| compound | symmetry | method | remark | result |
|---|---|---|---|---|
| CaGe2Br6 | R-3m | SOGGA | - | hole mass (harmonic mean over directions) 2.046 m_e |
| TlMgAlCl6 | P312 | DFT-PBEsol | doubtful | hole mass (harmonic mean over directions) 0.713 m_e |
| Cd2Ga2S5 | P-3m1 | r2SCAN+D3(BJ) | doubtful | hole mass (harmonic mean over directions) 0.828 m_e |
| CsRbK2OI2 | I4mm | r2SCAN+D3(BJ) | doubtful | hole mass (harmonic mean over directions) 1.977 m_e |
| InGa2Al2P5 | I-4m2 | DFT-PBEsol | - | hole mass (harmonic mean over directions) 0.266 m_e; shear modulus (Hill average) 44.70 GPa; Young's modulus (Hill average) 113.4 GPa; elastic constant C11 150.0 GPa; elastic constant C12 33.39 GPa |
| CsRb3Te4 | Pm | DFT-r2SCAN | - | hole mass (harmonic mean over directions) 0.673 m_e; highest zone-centre vibration of the computed cell 167.4 cm⁻¹; energy of mixing from CsTe and RbTe in the Pbam structure 4.864 meV/atom |
| KPbSb | P63mc | MGGAC | - | hole mass (harmonic mean over directions) 0.384 m_e |
| ordered Ga0.5Al0.5Sb | Pmm2 | vdW-DF2 | - | hole mass (harmonic mean over directions) 0.084 m_e |
| Na2CuAsS4 | I-42m | DFT-PBEsol | - | hole mass (harmonic mean over directions) 1.711 m_e |
| K2AlGaTe4 | I-42m | DFT-r2SCAN | - | hole mass (harmonic mean over directions) 0.617 m_e |
| TiPt2S2Se4 | Cm | BEEF-vdW | doubtful | hole mass (harmonic mean over directions) 1.136 m_e |
| ordered BaSe0.75Te0.25 | I4/mmm | DFT-r2SCAN | - | hole mass (harmonic mean over directions) 0.498 m_e |
| MgZnNa2F6 | Fm-3m | DFT (LDA) | doubtful | hole mass (harmonic mean over directions) 3.695 m_e |
| Rb2AuBr | R3m | DFT-PBEsol | - | hole mass (harmonic mean over directions) 3.182 m_e; shear modulus (Hill average) 5.24 GPa; Young's modulus (Hill average) 13.78 GPa; elastic constant C11 16.45 GPa; elastic constant C12 9.39 GPa |
| CdAg2TiS4 | I-4 | OFR2 | - | hole mass (harmonic mean over directions) 0.941 m_e |
| SrGeSb2O8 | C2/m | r2SCAN+D3(BJ)-ATM | doubtful | hole mass (harmonic mean over directions) 2.312 m_e |